DFT results

Calculations on Be at an Ta site in a-Ta4N5 (mean of the per-site values) with PBEsol on r²SCAN geometries (remark: not checked against measurements; a learned potential made the glass; some hops differ from the host atom's; only 1 site gave a value; sites were chosen for an easy hop of the host's atom) yield an E_b(solute–V_Ta), neighbouring pair, positive for attraction of 0.15 eV.
Calculations on P at an Ta site in a-Ta40W35Si25 (mean of the per-site values) with r2SCAN meta-GGA (remark: not checked against measurements; a learned potential made the glass; some hops differ from the host atom's; only 1 site gave a value; sites were chosen for an easy hop of the host's atom) yield an E_b(solute–V_Ta), neighbouring pair, positive for attraction of 0.34 eV and a ΔQ relative to Ta self-diffusion (ΔE_m − E_b, vacancy mechanism, E_b > 0 for attraction) of -0.47 eV.
Calculations on B at an Ta site in a-Ru37Ta37N26 (mean of the per-site values) with PBEsol on r²SCAN geometries (remark: not checked against measurements; a learned potential made the glass; some hops differ from the host atom's; only 1 site gave a value; sites were chosen for an easy hop of the host's atom) yield an E_b(solute–V_Ta), neighbouring pair, positive for attraction of 0.86 eV and a ΔQ relative to Ta self-diffusion (ΔE_m − E_b, vacancy mechanism, E_b > 0 for attraction) of -2.04 eV.
Calculations on Cu at an Ta site in a-Ta50N32O18 (mean of the per-site values) with PBEsol on r²SCAN geometries (remark: not checked against measurements; a learned potential made the glass; only 2 sites gave a value; sites were chosen for an easy hop of the host's atom) yield an E_b(solute–V_Ta), neighbouring pair, positive for attraction of -0.07 eV.